Compound; Symmetry; Functional; Volume from machine-learning force field relaxation without DFT refinement [Å3/atom]; Formation energy after relaxation with a machine-learned potential only [eV atom⁻¹]; E_hull (ML potential only, no DFT relaxation) [meV per atom]
tetragonal Ca3HgTe; P4/nmm, no. 129; a learned potential, which relaxed it where DFT didn't; 31.60; -0.913; 114